Simulation summary

[r2SCAN+rVV10] trigonal Th2SbON (P3m1): net spin moment = 0.00 μB per atom
[DFT (r2SCAN)] monoclinic Na2GeIrO6 (P2_1/c): net spin moment = 0.00 μB per atom
[r2SCAN+rVV10] triclinic La3MoAs5 (P1): net spin moment = 0.00 μB per atom
[r2SCAN+rVV10] monoclinic Co2RuSb4 (Pc): net spin moment = 0.00 μB per atom
[r2SCAN+U] rhombohedral Ba6Ni3ScHfRuO18 (R3m): net spin moment = 0.00 μB per atom
[DFT (r2SCAN)] orthorhombic VCo3Be2 (Cmcm): net spin moment = 0.00 μB per atom
[DFT (r2SCAN)] orthorhombic SrZn2O3 (Immm): net spin moment = 0.00 μB per atom
[DFT (r2SCAN)] monoclinic BaZrNbSe5 (C2/m) (remark: the magnetic order is undecided): net spin moment = 0.12 μB per atom